Simulation summary

- MoC(11-20) [P-6m2] deposited on HfZrO4(10-2) [P21] [ferroelectric hafnia (210)]: r2SCAN+rVV10 with HSE06 band edges (remark: this method failed a lab check: a barrier's change between two metals on one substrate) n-SBH 1.80 eV, p-SBH 3.92 eV